| Formula | Theory | Remark | Rate per path of descending the step by exchange (25 °C) [s⁻¹] | Rate per path of descending the step by exchange (100 °C) [s⁻¹] | Rate per path of descending the step by exchange (250 °C) [s⁻¹] | Rate per path of descending the step by exchange (400 °C) [s⁻¹] |
|---|---|---|---|---|---|---|
| single Rh adatom at a square-microfacet (A-type) step on the Re(0001) surface | transition-state theory on RPBE with r2SCAN+rVV10's prefactor | the same calculation in r2SCAN+rVV10 missed its lab check on barriers; the prefactor is assumed, and may be tenfold off | 0.0076 | 6.6 | 15000 | 1.1e+06 |
| single Hf adatom at a square-microfacet (A-type) step on the Ir(111) surface | transition-state theory on RPBE with r2SCAN+rVV10's prefactor | the same calculation in r2SCAN+rVV10 missed its lab check on barriers; the prefactor is assumed, and may be tenfold off | 4.6 | 1000 | 480000 | 1.4e+07 |
| a single Pt adatom at a close-packed step of Pt(100) | transition-state theory on r2SCAN+rVV10 | this method missed its lab check on barriers; the program warned about an electronic state; the prefactor is assumed, and may be tenfold off | 0.00023 | 0.37 | 1700 | 180000 |